* Co2TlSe2 [I4/mmm], (101) surface, 7.3 Å film: HSE06 hybrid DFT (remark: doubtful: the run may have ended in a false, metastable or unconverged electronic or spin state) magnetization M 0.0 μB per atom
* Mn4CuS8 [F-43m]: r2SCAN meta-GGA (remark: not the ground state) magnetization M 1.0 μB per atom
* Co2AlSi [Fm-3m], (110) surface, 3.9 Å film: HSE06 hybrid DFT magnetization M 0.7 μB per atom
* Co2Pt2NiAl, (110)-oriented film, thickness ≈ 8 Å: HSE06 hybrid DFT magnetization M 0.8 μB per atom